Computed values

RbNaOsO$_4$ (#82) by optPBE-vdW -> heat of formation -1.5 eV per atom
TaRhAu$_2$ (#123) by SCAN (remark: doubtful: it includes the strain energy of another functional's geometry) -> heat of formation 0.0 eV per atom
AuSn$_2$Sb (#166) by AM05 -> heat of formation -0.1 eV per atom
HfZrMoCo (P4mm) by MS-B86bl -> heat of formation -0.2 eV per atom